Simulation summary

Zr<sub>5</sub>Sb<sub>3</sub>N (P6<sub>3</sub>/mcm, hexagonal), slab: large; RPBE; DFT-RPBE adsorption energy E<sub>ads</sub> of H -0.85 eV
Ti<sub>2</sub>CuGa<sub>5</sub> (P4/mmm, tetragonal), (112)-oriented surface; RPBE; DFT-RPBE adsorption energy E<sub>ads</sub> of H -0.25 eV
TiCuSi (Pnma, orthorhombic), (210)-oriented surface; RPBE; DFT-RPBE adsorption energy E<sub>ads</sub> of H -0.36 eV
NiCuZn<sub>2</sub> (Fm-3m, cubic), (110)-oriented surface, slab: large; RPBE (remark: relaxed again to a volume 8% larger than its try's); DFT-RPBE adsorption energy E<sub>ads</sub> of H -0.14 eV; DFT-RPBE CH<sub>3</sub> adsorption energy 1.12 eV; RPBE adsorption energy difference ΔE_H − ΔE_CH<sub>3</sub> -1.26 eV
Zr6ON (R32); RPBE; DFT-RPBE adsorption energy E<sub>ads</sub> of H -1.04 eV
Nb<sub>5</sub>Rh<sub>6</sub>Sb<sub>6</sub> (Cm, monoclinic), (010)-oriented surface; RPBE; DFT-RPBE adsorption energy E<sub>ads</sub> of H -0.73 eV
CoPt (P4/nmm, tetragonal), (001)-oriented surface, slab: large; RPBE; DFT-RPBE adsorption energy E<sub>ads</sub> of H -0.30 eV; DFT-RPBE CO adsorption energy -1.32 eV; RPBE adsorption energy difference ΔE_H − ΔE_CO 1.02 eV
Cu<sub>6</sub>InGe (P4/mmm, tetragonal), (112)-oriented surface, slab: large; RPBE; DFT-RPBE adsorption energy E<sub>ads</sub> of H -0.11 eV; DFT-RPBE adsorption energy E<sub>ads</sub> of S -0.91 eV; RPBE adsorption energy difference E<sub>ads</sub>(H) − E<sub>ads</sub>(S) 0.80 eV